Simulation summary

InAl₃Ga₂Se₅S (Cm, No. 8) by LDA (remark: doubtful: it includes the strain energy of another functional's geometry) => mixing enthalpy with respect to Cm InGa₅Se₅S and Cm InAl₅Se₅S -15.36 meV atom⁻¹